CrPd4 (space group I4/m, tetragonal) was studied in MS1 (remark: not the ground state), where its average DOS within approximately ±0.2 eV of the Fermi level equals 1.046 states/eV per atom, its spin polarisation near the Fermi level equals 57.78 % and its largest atomic spin magnetic moment equals 3.281 Bohr magnetons.
Within r2SCAN, the (110) surface of TiPd4 (space group I4/m) (4.4 Å film) is found to have an average DOS within approximately ±0.2 eV of the Fermi level of 0.961 states/eV per atom.
The (1 0 0) facet of Y2Ni2Cu3 (space group C2/m, monoclinic) (4.4 Å thick) was studied in HSE06, where its average DOS within approximately ±0.2 eV of the Fermi level equals 0.333 states/eV per atom.
The (11-20) surface of NiAuIn2 (space group P-3m1) (8.3 Å film) was studied in r²SCAN+SOC, where its average DOS within approximately ±0.2 eV of the Fermi level equals 0.426 states/eV per atom.
Within PBEsol, RuRh2Co2Al5 (space group Cm, monoclinic) is found to have an average DOS within approximately ±0.2 eV of the Fermi level of 0.194 states/eV per atom, a Voigt–Reuss–Hill shear modulus of 125.3 GPa, a Hill Young's modulus EH of 312.6 GPa, a Poisson's ratio νH in the Hill approximation of 0.248, a polycrystalline P-wave velocity of 7.064 km/s and a transverse wave speed cT in a polycrystalline solid of 4.091 km/s.
Within BEEF-vdW, the (1 1 0) facet of Pd8In (space group I4/mmm, tetragonal) (5.9 Å thick) is found to have an average DOS within approximately ±0.2 eV of the Fermi level of 1.307 states/eV per atom.
Within r2SCAN, the (1 1 0) facet of MoMnFeAl (space group F-43m, cubic) (4.1 Å thick) (remark: doubtful) is found to have an average DOS within approximately ±0.2 eV of the Fermi level of 0.253 states/eV per atom, a spin polarisation near the Fermi level of -1.85 % and a largest atomic spin magnetic moment of 3.510 Bohr magnetons.
Within HSE06+D3(BJ), a sheet of Nb2CSSe (space group P3m1, trigonal) (3 layers thick) is found to have an average DOS within approximately ±0.2 eV of the Fermi level of 0.220 states/eV per atom.